First-principles data

Calculations on a neutral hydrogen interstitial (Hᵢ) in Sr₂RaF₆ (I4/mmm) (36-atom simulation cell) with DFT-r2SCAN yield a calculated width of the largest electronic gap close to E_F of 3.748 eV and a calculated highest occupied to lowest unoccupied eigenvalue gap of 3.748 eV. With DFT-PBEsol, we obtain for SnCuSbSe₃ (P2₁/m) (remark: doubtful: the gap is so narrow that the bands may be inverted) an average electron effective mass of 0.21 m_e. With DFT-HSE06, we obtain for Au₂NaCs₃As₂ (Pm) an average distance from Cs to its 15 nearest neighbors of 4.007 Å. With r²SCAN+D3(BJ)-ATM, we obtain for the (001) surface of CdFrI₃ (C2/m) (12.2 Å thick film) a surface energy of 0.11 J m⁻². With DFT (LDA), we obtain for Sn₁₁InGe₁₂Si₈ (Cm) a calculated highest occupied to lowest unoccupied eigenvalue gap of 0.000 eV. With MACE-MPA-0 (machine-learned potential), we obtain for Ru2PO5 (I41/amd) a formation energy of -1.33 eV per atom. Calculations on the (010) surface of MoNbTaP₃ (Cm) (6.5 Å thick film) with DFT-r2SCAN yield a mean nearest-neighbour distance of 2.433 Å, a film thickness measured between the outermost atomic centers of 5.162 Å and a minimum interatomic distance of 2.364 Å. Calculations on FeNaK₂O₃ (Cmme) with DFT-HSE06 yield a calculated width of the largest electronic gap close to E_F of 3.884 eV, a calculated highest occupied to lowest unoccupied eigenvalue gap of 3.884 eV and a maximum site-projected spin moment of 3.846 μ_B. With DFT-PBEsol, we obtain for neutral lanthanum on the gallium site (La_Ga) (site 3 of 3) in Ga₄ZnAu₃La₂ (P4̄m2) (30-atom simulation cell) a density of states within about 0.4 eV of the Fermi energy of 0.457 states/eV per atom. Calculations on a zinc dopant on a gold site (Zn_Au) in AuMg₂BaSi (I4mm) (1 of 5 replaced) with DFT-HSE06 yield a density of states within about 0.4 eV of the Fermi energy of 0.348 states/eV per atom. With HISS, we obtain for the (100) surface of In5GaP6 (C2) (6.2 Å film) an E_vac − E_CBM of 4.28 eV. With DFT-r2SCAN, we obtain for CoLiRb₂Cl₆ (P3̄m1) (remark: doubtful) an average electron effective mass of 2.16 m_e. With DFT-HSE06, we obtain for Ba₉Ge₄O (C2/m) a calculated width of the largest electronic gap close to E_F of 0.428 eV and a calculated highest occupied to lowest unoccupied eigenvalue gap of 0.428 eV. With DFT-HSE06, we obtain for an indium dopant on a bismuth site (In_Bi) in Bi₂Ca₄Sb (I4̄2d) (1 of 8 replaced) a density of states within about 0.4 eV of the Fermi energy of 0.094 states/eV per atom. Calculations on Sc6AlGaO (F-43m) with DFT-HSE06 yield a polycrystalline longitudinal sound velocity of 6.341 km/s, a transverse elastic wave velocity in the polycrystal of 3.624 km/s and a Debye temperature from elastic constants of 450.0 K. Calculations on the (11-20) surface of PtPd3 (P-6m2) (5.5 Å film) with DFT-r2SCAN yield an E_vac − E_F of 5.18 eV. With DFT-r2SCAN, we obtain for a gallium dopant on a tin site (Ga_Sn) (next to 2 Ag, 6 Cu and 4 Ni) in Sn₃Cu₄AgNi₄ (Cm) (1 of 9 replaced) a density of states within about 0.4 eV of the Fermi energy of 0.473 states/eV per atom. With EV93, we obtain for the (010) surface of Zn₄CdSe₄Te (Imm2) (4.1 Å thick film) an ionization energy of 4.70 eV. With DFT-PBEsol, we obtain for Cd2SnS2Se (P3m1) a K_0 of 72 GPa. Calculations on the (100) surface of Ac4CoCl5 (Immm) (6.0 Å film) with DFT-r2SCAN yield a mean nearest-neighbour distance of 2.830 Å, a film thickness measured between the outermost atomic centers of 4.864 Å and a minimum interatomic distance of 2.163 Å. Calculations on a lithium dopant on a zinc site (Li_Zn) in ZnPd₄Sc₂Y (R3̄m) (1 of 4 replaced) with DFT-PBEsol yield a substitution energy E_sub of 0.23 eV. Calculations on a neutral aluminum vacancy (V_Al) in Al₂CuPt₂ (P4/mbm) (30-atom simulation cell) with vdW-DF-cx yield a density of states within about 0.4 eV of the Fermi energy of 0.263 states/eV per atom. With MS-B86bl, we obtain for the (110) surface of Au₂InSb (P4/mmm) (8.4 Å thick film) a calculated bandgap of 0.00 eV. Calculations on Fe substituting for Mn in CdMnBr4 (R-3m) (1 in 4) with rev-vdW-DF2 yield a M_tot per cell of 19 μ_B and a maximum site-projected spin moment of 4.406 μ_B.